Computed values

Crystal	Method	ΔE_hull [meV per atom]	Cohesive energy per atom [eV atom⁻¹]	ρ [g cm⁻³]	expt.
uklonskovite (NaMg(SO4)F·2H2O)	r2SCAN	0.0	4.18	2.44	density 2.42 g/cm³ (uklonskovite)